Q: What does transition-state theory on r2SCAN+rVV10 give for the reaction C6H6N* + H2 → aniline + H* at a full inhibitor layer of aniline (bound by aniline + OH* → C6H6N* + H2O; 2.7 per nm²) on amorphous TiO2 with 4.1 OH per nm² (1.46 nm² cell, gas at 10 Pa) (remark: this method missed its lab check on layers' densities and losses; one patch of a glass that a learned potential made)?
A: The Arrhenius E_a of the reaction from the adsorbed state at 250 °C is 1.10 eV, the log10 of the first-order pre-exponential factor for reaction of the adsorbed species in s⁻¹ at 250 °C is 10.5, the decadic logarithm of the rate coefficient in s⁻¹ for reaction out of the adsorbed state at 250 °C is -0.2, the base-10 logarithm of the reverse rate coefficient in s⁻¹ at 250 °C is 7.3, the −k_B d ln k_des/d(1/T) of the gaseous product at 250 °C is 1.08 eV and the log10(ν_des / s⁻¹) of the gaseous product at 250 °C is 17.9.

Task: estimate the ωB97M-V/SMD//B3LYP-D4 with no outer waters result for aqueous [Hf(NO2)(OH)3(H2O)2] (distorted octahedral, singlet, ligand bound by 1 O; ligand, in any protonation state: nitrite).
Answer: ε_HOMO -9.808 eV, lowest unoccupied molecular orbital (LUMO) energy (state may be diffuse) 0.693 eV, solvation energy from a continuum solvent model -157.3 kJ/mol and dipole moment 8.85 D

Task: estimate the rev-vdW-DF2//r2SCAN+rVV10 result for the reaction C4H9S* → C4H8 + SH* at a full inhibitor layer of butanethiol (bound by BuSH → C4H9S* + ½ H2; 6.1 per nm²) on bare Co(0001) (1.47 nm² cell) (remark: r2SCAN+rVV10 missed its lab check on layers' densities and losses; a higher saddle may lie on the way).
Answer: activation energy barrier 2.10 eV

Q: What does PBEsol on HSE06 geometries give for a Ge dangling bond (backed by two Si and one Ge) (charge +1; 1.7 Å into the Si0.5Ge0.5 from the interface; nearest its centre are Ge at 0.0 Å, Si at 2.4 Å and Ge at 2.4 Å) in a stack of SiO2 on relaxed Si0.5Ge0.5(001) (remark: atoms' shifts narrowly missed their lab check; one small model of the interface; the alloy is an ordered stand-in)?
A: The defect-induced initial-state Ge 2p core-level shift for one atom 0.0 Å from the defect center is 1.19 eV, the initial-state Si 2p core-electron binding energy shift (ΔCEBE) induced by the defect on one atom lying 2.4 Å from its centre, the lower in value of 2 classes at that radius is 0.48 eV, the initial-state Si 2p core-electron binding energy shift (ΔCEBE) induced by the defect on one atom lying 2.4 Å from its centre, the higher in value of 2 classes at that radius is 0.58 eV, the defect-induced initial-state Ge 2p core-level shift for one atom 2.4 Å from the defect center is 0.55 eV, the defect-induced initial-state O 1s core-level shift for one atom 3.1 Å from the defect center is 0.48 eV and the defect-induced initial-state Ge 2p core-level shift for one atom 3.1 Å from the defect center is 0.45 eV.

Task: estimate the DFT (LDA) result for Pca2₁ ZrO₂ with Y on 6.25% and Ta on 6.25% of the cation sites (on a (001) polar-phase template at -2% epitaxial strain, in its own energetically favored orientation, one Zr₂₈Y₂Ta₂O₆₄ quasirandom configuration) (remark: not checked against measurements).
Answer: shortest pseudocubic lattice parameter 4.923 Å, intermediate axis length of the pseudocubic unit cell 5.112 Å and maximum pseudocubic lattice parameter 5.236 Å

Task: estimate the HISS result for Nᵢ in quartz (SiO₂) (P3₂21) (N↑ − N↓ equivalent to 0 μB at q = -1 and 1 μB at q = -2, higher-lying local minimum at q = -1) (remark: one charge is never the lowest (negative U)).
Answer: configuration coordinate displacement ΔQ for the -1/-2 transition 7.07 amu^½ Å and max. atomic displacement, -1/-2 0.88 Å

Task: estimate the RPBE-D3//r2SCAN+rVV10 result for atomic O adsorbed on fluorinated rutile SnO2(110), with 4.7 terminal F and 4.7 bridging F per nm² (adsorbate density 0.78 nm^-2) (remark: not checked against measurements; depends on the slab's thickness).
Answer: E_ads (negative for stable adsorption) -0.35 eV and energy of adsorption from half an isolated O₂ molecule 2.54 eV

Task: estimate the RPBE ΔSCF on r2SCAN+rVV10 geometries result for a C atom (bonded to H, 2 C and Pt; one of 2 alike) of intact adsorbed Pt(MeCp)Me3 on (2×2)-O_hcp/Ru(0001) at θ_O = 0.25 (0.99 nm⁻² coverage) (remark: its lab check passed, but had no case like this; partly dissociated, with a bond stretched by over 18%).
Answer: E_B(C 1s) (E_F = 0, calibrated to one experimental line) 284.04 eV

Task: estimate the PBEsol on HSE06 geometries result for the Mg_In–V_O pair in bixbyite In₂O₃ (Ia-3) (charge +2, spin 1/2, on the In site with 6 O at a mean 2.19 Å, about C1 symmetry, nucleus: In with 6 O at 2.11 to 2.27 Å, 2.27 Å from the atom with the most spin) (remark: the isotropic part lacks core polarization).
Answer: Fermi contact hyperfine parameter a of ¹¹⁵In -57.4 MHz and anisotropic ¹¹⁵In hyperfine interaction constant b (A∥ = a + 2b) -1.54 MHz

Task: estimate the r2SCAN-D4//PBE0-D3(BJ) result for the gas-phase reaction SnMe3(CH2tBu) → SnMe3 + CH2tBu.
Answer: bond dissociation energy at 298 K (as an enthalpy) 251.6 kJ/mol

Task: estimate the PW6B95-D3(BJ)//ωB97X-D3(BJ) result for the gas-phase reaction MoO2Br2 + B(OH)(OSiH3)2 → MoO(OB(OSiH3)2)(OH)Br2 (second reactant: a molecular model of boron's hydroxyl; surface modeled: silica) (remark: not checked against measurements).
Answer: reaction enthalpy ΔH_r (298 K) -5.7 kJ/mol

Task: estimate the LAK result for LuNi₂ Laves phase (Fd-3m) (at the r2SCAN equilibrium geometry).
Answer: ⟨v_F⟩ 3.50 ×10⁵ m/s

Task: estimate the r2SCAN+rVV10//rev-vdW-DF2 result for O–P bond scission of PO* to O* + P* over Rh(111) (remark: not checked against measurements; the slab's lower magnetic state isn't used).
Answer: reaction energy with each species adsorbed separately 0.17 eV

Q: What does harmonic transition-state theory on r2SCAN+rVV10//rev-vdW-DF2 give for MoOI₂* → MoOI* + I* on Mo(321) (remark: the same calculation in rev-vdW-DF2 missed its lab check on barriers; a bond is so stretched that an adsorbate may be little more than its pieces)?
A: The log10 of the forward rate constant in s⁻¹ at 200 °C is 11.5, the log10 of the forward rate constant in s⁻¹ at 300 °C is 11.6 and the log10 of the forward rate constant in s⁻¹ at 400 °C is 11.7.

Q: What does DD-PBE0 on HSE06 geometries give for Cr_Ga in GaN (charge +1, spin 1, about C3v symmetry, nucleus: Ga with 4 N at 1.94 to 1.96 Å, 6.07 Å from the atom with the most spin, mean of 6 alike)?
A: The ⁶⁹Ga quadrupolar coupling constant C_Q is 4.43 MHz and the Voronoi spin population of the atom is 0.000 electrons.

Task: estimate the optB88-vdW on rev-vdW-DF2 geometries result for an ordered monolayer of the alkene C14H12 (Si-H* + R-CH=CH2 → Si-CH2CH2R*, R = biphenyl-4-yl) on H-terminated Si(111) (one H per surface Si atom) (2-molecule cell, 3.13 molecules/nm²) (remark: not checked against measurements).
Answer: grafting energy per molecule from the vapour onto the ungrafted surface (favourable when negative) -2.13 eV

Q: What does PBEsol on HSE06 geometries give for the model's 6 O atoms bonded to four Al in the amorphous Al2O3 in a stack of a-Al₂O₃/a-Si₃N₄ stack (remark: atoms' shifts narrowly missed their lab check; one small model of the interface)?
A: The ⟨ΔE_B⟩ of O 1s (initial state, zero at the mean line inside the amorphous Al₂O₃) is 0.26 eV, the minimum initial-state ΔBE(O 1s) vs. mean line in the a-Al₂O₃ interior is -0.33 eV and the max. initial-state O 1s BE shift (vs. mean BE inside the a-Al₂O₃) is 0.66 eV.

Q: What does one-shot HSE06 on r2SCAN+rVV10 orbitals and geometries give for a t-HfO₂ (001) slab in vacuum (P42/nmc, 2 cation layers) (orientation given for a 3.6 × 3.6 × 5.2 Å bulk cell, uncapped, in-plane lattice optimized within the film's symmetry, areas referred to the as-cut film) (remark: not checked against measurements; keeps its phase only while its symmetry is held)?
A: The surface energy γ (mean of both faces) is 0.59 J/m² and the ΔE_tot w.r.t. the bulk P21/c phase is 626.6 meV per cation.

Q: What does ωB97M-V//PBE0-D3(BJ) give for the gas-phase reaction Ir(C5Me5)(cod) + NH3 → Ir(NH2)(cod) + C5Me5H (cod: 1,5-cyclooctadiene) (remark: not checked against measurements; the saddle lies below the separated products; the functionals disagree widely; the barrier from the reactants' complex may be much higher)?
A: The single-step enthalpy of the transition state relative to separated reactants at 298 K is 191.2 kJ/mol, the Gibbs free energy of activation at 298 K and 1 bar (one step, relative to separated reactants) is 243 kJ/mol, the Gibbs free energy of activation at 500 K and 1 bar (one step, relative to separated reactants) is 279 kJ/mol and the Gibbs free energy of activation at 700 K and 1 bar (one step, relative to separated reactants) is 314 kJ/mol.

Task: estimate the r2SCAN with a full core hole result for an O atom (of a hydroxyl; neighbours Zn at 1.96 Å (which has 4 O), Zn at 2.02 Å (4 O), In at 2.52 Å (5 O); H at 0.963 Å; 0.96 Å from the defect) at interstitial H (charge +1; as a hydroxyl; nearest metals Zn at 2.6 Å, Zn at 2.6 Å and In at 3.1 Å) in amorphous InGaZnO4 of low density (4.75 g/cm³) (1 eV broadening, energy scale calibrated to ZnO's measured peak) (remark: such values missed their lab check; a learned potential made the glass).
Answer: photon energy at which the O K-edge absorption cross section first reaches 0.25 Mb 533.51 eV, centroid energy of the O K-edge absorption spectrum between 528 and 548 eV 538.96 eV and position of the only O K-edge absorption peak 535.8 eV

Q: What does scalar-relativistic Hartree-Fock give for an isolated neutral Fe–Ba atom pair (lowest state identified, atoms colliding head-on, vs. initial relative kinetic energy) (remark: not checked against measurements)?
A: The internuclear separation at closest approach for E = 10 eV is 1.787 Å, the internuclear separation at closest approach for E = 30 eV is 1.410 Å, the internuclear separation at closest approach for E = 100 eV is 1.102 Å, the internuclear separation at closest approach for E = 300 eV is 0.866 Å, the internuclear separation at closest approach for E = 1000 eV is 0.626 Å and the internuclear separation at closest approach for E = 3000 eV is 0.4495 Å.

Q: What does LC-ωPBE-D3(BJ)/SMD//B3LYP-D4 give for the aqueous cleavage of the In-O bond of In(OH)2(H2O)-OSn(OH)3 (a cluster model of an oxide of In, Ga, Zn or Sn, such as IGZO or ITO) by oxalic acid (extra explicit waters: 3, etchant: 1 M, path: new group binds to the metal first) (remark: this method missed its lab check; the change with temperature is unreliable; the metal has fewer neighbors than in many solids, so may react far more easily than its film; the metal may hold too few waters; ωB97M-V's barriers on metals are below measured ones; forms with a further bridge, which can be much lower, were left out)?
A: The common logarithm of the transition-state theory (TST) rate per bond per second in 1 molar etchant at 80 °C is 5.4.

Q: What does HSE06 (partly with r2SCAN force constants) + T-matrix and Boltzmann transport give for F_C in 4H-SiC (4H, C(h) site, q = -1, F off-center, no phonon–carrier scattering, defect density 1e20 cm⁻³, orientational average) (remark: the same calculation in r2SCAN missed its lab check on dopants that give free carriers; the defect's scattering is probably a little low; from a small supercell, whose images affect the defect strongly)?
A: The κ_ph at T = 200 K is 285 W/m·K, the κ_ph at T = 400 K is 127 W/m·K and the κ_ph at T = 600 K is 88.5 W/m·K.

Task: estimate the RPBE result for a Si dangling bond (backed by three Si, a centre of the Pb family) near the interface of structural model 2 of the Si(001)/SiO₂ interface (1.2 Å into the Si from interface 2, total charge 0, reaction: Si-H + H′2 → Si-H′ + HH′) (remark: one path at one site in one model; the reactants have a lower arrangement; the same calculation in HSE06 missed its lab check).
Answer: energy of the initial state with respect to a lone neutral passivated site and a free H₂ molecule 0.76 eV